DFT results

According to PBEsol, Hf2ZrTiN4 (P4/mmm) has an electronic DOS in a window of about ±0.4 eV centered on the Fermi energy of 0.369 states/eV per atom.